| crystal | symmetry | system | theory | result |
|---|---|---|---|---|
| hexagonal Sr3Te2O9 | No. 194 | - | G0W0 with spin-orbit coupling | theoretical band gap 5.26 eV |
| PbSb2O6 | Pnma | no spin | r²SCAN | density ρ 7.59 g/cm³; cohesive energy per atom 4.28 eV per atom |